{"compound": "bare Co(0001)", "system": "ordered monolayer of the phosphonic acid C8H19O3P (R-PO(OH)2 → RPO3* + H2, R = octyl), 3.81 molecules per nm², 1 per cell", "method": "rev-vdW-DF2", "number of gauche dihedrals in the tail chains [per cell]": 0, "average number of bonds between adsorbate and surface, Nb [per molecule]": 3, "avg. bond length, adsorbate O to substrate Co [angstrom]": 1.91}
{"compound": "α-Al2O3(0001) hydroxylated to 15.3 bridge-bonded OH per nm²", "system": "ordered monolayer of the aminosilane C15H35NSi (O-H* + R-SiMe2(NMe2) → O-SiMe2R* + HNMe2, R = undecyl), 2.04 molecules per square nanometre, with 2 in the computational cell", "method": "rev-vdW-DF2", "number of gauche dihedrals in the tail chains [per cell]": 0, "average number of bonds between adsorbate and surface, Nb [per molecule]": 1, "avg. bond length, adsorbate Si to substrate O [angstrom]": 1.67}
{"compound": "clean copper (111) surface", "system": "ordered monolayer of the phosphonic acid C4H11O3P (R-PO(OH)2 → RPO3H* + ½ H2, R = butyl), 5.21 molecules per square nanometre, with 2 in the computational cell", "method": "rev-vdW-DF2", "number of gauche dihedrals in the tail chains [per cell]": 0, "average number of bonds between adsorbate and surface, Nb [per molecule]": 2.5, "avg. bond length, adsorbate O to substrate Cu [angstrom]": 2.08}
{"compound": "bare monoclinic ZrO2(-111) substrate", "system": "ordered monolayer of the carboxylic acid C19H38O2 (R-COOH → RCOO* + H*, R = octadecyl, H* on a surface anion), 2.25 molecules per square nanometre, with 1 in the computational cell", "method": "rev-vdW-DF2", "number of gauche dihedrals in the tail chains [per cell]": 0, "average number of bonds between adsorbate and surface, Nb [per molecule]": 2, "avg. bond length, adsorbate O to substrate Zr [angstrom]": 2.23}
{"compound": "clean ruthenium (0001) surface", "system": "ordered monolayer of the carboxylic acid C9H18O2 (R-COOH → RCOO* + ½ H2, R = octyl), 5.29 molecules per square nanometre, with 1 in the computational cell", "method": "rev-vdW-DF2", "number of gauche dihedrals in the tail chains [per cell]": 0, "average number of bonds between adsorbate and surface, Nb [per molecule]": 2, "avg. bond length, adsorbate O to substrate Ru [angstrom]": 2.10}
{"compound": "2×1 reconstruction of Si(100) with one H at each end of every dimer", "system": "ordered monolayer of the alkene C12H7F17 (Si-H* + R-CH=CH2 → Si-CH2CH2R*, R = 1H,1H,2H,2H-perfluorodecyl), 2.26 molecules per square nanometre, with 2 in the computational cell", "method": "rev-vdW-DF2", "number of gauche dihedrals in the tail chains [per cell]": 0, "average number of bonds between adsorbate and surface, Nb [per molecule]": 1, "avg. bond length, adsorbate C to substrate Si [angstrom]": 1.92}
{"compound": "bare anatase TiO2(101)", "system": "ordered monolayer of the thiol C8H18S (R-SH → RS* + H*, R = octyl, H* on a surface anion), 2.58 molecules per nm², 1 per cell", "method": "rev-vdW-DF2", "remark": "protons moved, so the layer isn't quite the equation's product", "number of gauche dihedrals in the tail chains [per cell]": 0, "average number of bonds between adsorbate and surface, Nb [per molecule]": 1, "adsorbate sulfur to surface titanium bond length [angstrom]": 2.70}
{"compound": "bare monoclinic HfO2(-111) substrate", "system": "ordered monolayer of the thiol C10H5F17S (R-SH → RS* + H*, R = 1H,1H,2H,2H-perfluorodecyl, H* on a surface anion), 3.44 molecules per square nanometre, with 3 in the computational cell", "method": "rev-vdW-DF2", "remark": "protons moved, so the layer isn't quite the equation's product", "number of gauche dihedrals in the tail chains [per cell]": 0, "average number of bonds between adsorbate and surface, Nb [per molecule]": 1.67, "avg. bond length, adsorbate S to substrate Hf [angstrom]": 2.78}
{"compound": "clean Cu2O(111) surface", "system": "ordered monolayer of the thiol C11H24OS (R-SH → RS* + H*, R = 11-hydroxyundecyl, H* on a surface anion), 4.84 molecules per square nanometre, with 3 in the computational cell", "method": "rev-vdW-DF2", "remark": "a non-stoichiometric surface may be more stable; the molecules pull a cation off the surface, and may etch it", "number of gauche dihedrals in the tail chains [per cell]": 0, "average number of bonds between adsorbate and surface, Nb [per molecule]": 2, "avg. bond length, adsorbate S to substrate Cu [angstrom]": 2.17}
{"compound": "clean molybdenum (110) surface", "system": "ordered monolayer of the alkyne C14H26 (R-C≡CH → RCC* + ½ H2, R = dodecyl), 4.77 molecules per square nanometre, with 1 in the computational cell", "method": "rev-vdW-DF2", "number of gauche dihedrals in the tail chains [per cell]": 0, "average number of bonds between adsorbate and surface, Nb [per molecule]": 6, "avg. bond length, adsorbate C to substrate Mo [angstrom]": 2.22}
{"compound": "clean tungsten (110) surface", "system": "ordered monolayer of the phosphonic acid C10H6F17O3P (R-PO(OH)2 → RPO3H* + ½ H2, R = 1H,1H,2H,2H-perfluorodecyl), 2.83 molecules per square nanometre, with 1 in the computational cell", "method": "rev-vdW-DF2", "number of gauche dihedrals in the tail chains [per cell]": 0, "average number of bonds between adsorbate and surface, Nb [per molecule]": 3, "avg. bond length, adsorbate O to substrate W [angstrom]": 2.26}